Calculated properties

## rearranged form of fluorinated rutile TiO2(110), with terminal F and bridging F, after replacing 5.2 O per nm² by 2 F each, reaction O(surface) + F2(g) → 2 F(surface) + 1/2 O2(g), 1.15 nm² cell
RPBE//r2SCAN+rVV10 results
remark: not checked against measurements; a rebuilt layer, which a real surface needn't reach; sensitive to the slab's thickness
avg. reaction energy, zero to current coverage: -3.86 eV

## Cl/β-Si3N4(10-10) (1.5 adatoms per nm² on the initially bare surface), reaction 1/2 Cl2(g) → Cl(surface), 1.32 nm² cell
rev-vdW-DF2//r2SCAN+rVV10 results
remark: not checked against measurements; a rebuilt layer, which a real surface needn't reach
avg. reaction energy, zero to current coverage: -3.13 eV

## OH-covered m-HfO2(001) with 7.6 nm⁻² bridge-bonded OH, after one-for-one Cl-for-OH exchange of 0.9 OH nm⁻², reaction OH(surface) + 1/2 Cl2(g) → Cl(surface) + 1/2 O2(g) + 1/2 H2(g), 1.05 nm² cell
rev-vdW-DF2//r2SCAN+rVV10 results
remark: not checked against measurements
avg. reaction energy, zero to current coverage: 1.65 eV

## initially bare α-quartz SiO2(0001), closed by siloxane bridges, after replacing 0.7 O per nm² by 2 F each, reaction O(surface) + 2 HF(g) → 2 F(surface) + H2O(g), 1.44 nm² cell
HSE06//r2SCAN+rVV10 results
remark: not checked against measurements
avg. reaction energy, zero to current coverage: -1.73 eV

## silicon (100)-(2×1) with a single hydrogen on each dimer atom, after 3.4 H per nm² are replaced by bromine, reaction H(surface) + 1/2 Br2(g) → Br(surface) + 1/2 H2(g), 1.18 nm² cell
rev-vdW-DF2//r2SCAN+rVV10 results
remark: r2SCAN+rVV10 missed its lab check on metals
avg. reaction energy, zero to current coverage: -1.36 eV

## initially unpassivated GaN(10-10) with fluorine adsorbed to an areal density of 12.2 atoms/nm², reaction HF(g) → F(surface) + 1/2 H2(g), 0.99 nm² cell
RPBE//r2SCAN+rVV10 results
remark: not checked against measurements; a rebuilt layer, which a real surface needn't reach
avg. reaction energy, zero to current coverage: -0.27 eV

## initially bare Ge(100), with buckled dimers (p(2×2)), after adsorbing 1.6 Cl per nm², reaction Cl(g) → Cl(surface), 1.28 nm² cell
RPBE//r2SCAN+rVV10 results
remark: r2SCAN+rVV10 missed its lab check on metals
avg. reaction energy, zero to current coverage: -3.12 eV

## (2×1) O/Mo(110) surface (1/2 ML O in 3-fold hollows) with an additional 10.7 adsorbed Cl per nm², reaction Cl(g) → Cl(surface), 1.12 nm² cell
RPBE//r2SCAN+rVV10 results
remark: r2SCAN+rVV10 missed its lab check; a rebuilt layer, which a real surface needn't reach
avg. reaction energy, zero to current coverage: -2.47 eV

## Si0.5Ge0.5(100), with OH on each dimer's Si and H on its Ge, on alternate sides of the row, after replacing 0.8 OH per nm² by F, reaction OH(surface) + HF(g) → F(surface) + H2O(g), 1.23 nm² cell
r2SCAN+rVV10 results
remark: this method missed its lab check on metals; one random arrangement of the alloy
avg. reaction energy, zero to current coverage: -0.40 eV

## I adsorbed on clean Al(111), coverage 1.2 nm⁻², reaction 1/2 I2(g) → I(surface), 0.83 nm² cell
rev-vdW-DF2//r2SCAN+rVV10 results
remark: r2SCAN+rVV10 missed its lab check
avg. reaction energy, zero to current coverage: -1.39 eV

## initially bare AlN(10-10), after adsorbing 3.2 HBr per nm², reaction HBr(g) → HBr(surface, split or whole), 0.93 nm² cell
rev-vdW-DF2//r2SCAN+rVV10 results
remark: not checked against measurements
avg. reaction energy, zero to current coverage: -3.32 eV
interval-averaged reaction energy (coverage from 2.2/nm² to the current coverage): -3.07 eV

## Cl adsorbed on clean Cu(100), coverage 15.8 nm⁻², reaction Cl(g) → Cl(surface), 1.01 nm² cell
RPBE//r2SCAN+rVV10 results
remark: r2SCAN+rVV10 missed its lab check; a rebuilt layer, which a real surface needn't reach
avg. reaction energy, zero to current coverage: -2.37 eV

## initially bare bixbyite In2O3(111), after replacing 5.1 O per nm² by 2 Cl each, reaction O(surface) + 2 HCl(g) → 2 Cl(surface) + H2O(g), 1.78 nm² cell
RPA@PBEsol//r2SCAN+rVV10 results
remark: not checked against measurements; a rebuilt layer, which a real surface needn't reach
avg. reaction energy, zero to current coverage: -1.67 eV

## originally adsorbate-free amorphous InGaZnO4 following an uptake of 6.0 HF per nm², reaction HF(g) → HF(surface, split or whole), 1.16 nm² cell
rev-vdW-DF2//r2SCAN+rVV10 results
remark: not checked against measurements; a rebuilt layer, which a real surface needn't reach; one patch of a glass that a learned potential made
avg. reaction energy, zero to current coverage: -1.47 eV
interval-averaged reaction energy (coverage from 3.4/nm² to the current coverage): -1.24 eV